With DFT (r2SCAN), we obtain for a neutral Hf vacancy in La6HfO12 in R-3 (Hf-rich) a formation energy of 11.26 eV.